With MACE-MPA-0 (machine-learned potential), we obtain for stannite CZGSe [#121] (biaxially strained by +2% in the (001) plane) (remark: without LO-TO splitting) a highest phonon wavenumber at q = 0 (without LO–TO splitting) of 237 cm^-1.
With HSE06, we obtain for Na3Sr3AsSb2 [#189] (at 3 GPa) (remark: without LO-TO splitting) a highest phonon wavenumber at q = 0 (without LO–TO splitting) of 223 cm^-1.